Calculated properties

compound  space group  theory  remark  result
InGaGe2O7  Imma  r²SCAN  doubtful  orientationally averaged effective hole mass (harmonic average) 1.746 m_e
CsLuInF7  Amm2  GGA-PBEsol  doubtful  orientationally averaged effective hole mass (harmonic average) 5.563 m_e
Rb2TlInTe2  Pm  HSE  -  orientationally averaged effective hole mass (harmonic average) 0.771 m_e
CaAg2SiS4  I-42m  vdW-DF-C09  doubtful: it relaxed to a cell whose proportions differ from the given one's by over 8%  orientationally averaged effective hole mass (harmonic average) 0.627 m_e
BeCd2Hg2Se5  I-4m2  r²SCAN  -  orientationally averaged effective hole mass (harmonic average) 0.146 m_e
MgCa2S3  Immm  GGA-PBEsol  -  orientationally averaged effective hole mass (harmonic average) 0.490 m_e; arithmetic mean of the Voigt and Reuss shear moduli 42.75 GPa; Young's modulus (Voigt–Reuss–Hill average) 105.4 GPa; ν (Hill average) 0.233; v_L (polycrystal) 6.776 km s⁻¹
Al3Ga2P3Se3  Pmm2  optB88-vdW  -  orientationally averaged effective hole mass (harmonic average) 0.799 m_e
Y2ScAlS6  R3  DFT-LDA  -  orientationally averaged effective hole mass (harmonic average) 0.483 m_e
Mg3PCl3  Pm-3m  GGA-PBEsol  doubtful  orientationally averaged effective hole mass (harmonic average) 0.655 m_e
CsRbLiAlH6  P3m1  PBEsol+D3(BJ)  -  orientationally averaged effective hole mass (harmonic average) 0.511 m_e
InAl2GaAs2Sb2  Pm  r²SCAN  -  orientationally averaged effective hole mass (harmonic average) 0.165 m_e; maximum phonon frequency at Γ (simulation cell) 353.9 1/cm; E_mix (ref. InGa3As2Sb2 and InAl3As2Sb2, both Pm) 2.862 meV per atom
AlIn3Ga2As2P4  C2  GGA-PBEsol  -  orientationally averaged effective hole mass (harmonic average) 0.154 m_e; arithmetic mean of the Voigt and Reuss shear moduli 36.72 GPa; Young's modulus (Voigt–Reuss–Hill average) 93.92 GPa; maximum phonon frequency at Γ (simulation cell) 402.8 1/cm; E_mix (ref. In2GaAsP2 and Al2GaAsP2, both I-4m2) 1.947 meV per atom; ν (Hill average) 0.279